Calculated properties

We ran PET-OMat-S (machine-learned potential) on Mo2IrNi [I4/mmm] and found that its bulk modulus B0 is 266 GPa.
We ran PBEsol on SrAg5Cd [I-4m2] and found that its bulk modulus B0 is 78 GPa.
We ran PBEsol on Mn2FeHf3Sb6 [P-31m] and found that its bulk modulus B0 is 84 GPa.
We ran PET-OMat-S (machine-learned potential) on Co3NiV2Si6 [Fmm2] and found that its bulk modulus B0 is 163 GPa.
When Zr3GeO8 [P-43m] is calculated with HSE06, the bulk modulus B0 is 241 GPa.
We ran PET-OMat-S (machine-learned potential) on In5B2Sb7 [I-4m2] and found that its bulk modulus B0 is 47 GPa.
We ran HISS on Al2GaB2P5 [Cm] and found that its bulk modulus B0 is 117 GPa.
When ordered Mg0.5Cd0.5O [I-42d] is calculated with PBEsol, the bulk modulus B0 is 113 GPa.
When Mg2Zn5STe6 [R3m] is calculated with PET-OMat-S (machine-learned potential), the bulk modulus B0 is 40 GPa.
We ran rigid-ion Morse (force field) on MnZn3O4 [P-43m] and found that its bulk modulus B0 is 133 GPa.
We ran HISS on Nb3Ni [Pm-3n] and found that its bulk modulus B0 is 205 GPa.
When SrLaFe2O6 [Fm-3m] is calculated with HSE06, the bulk modulus B0 is 184 GPa.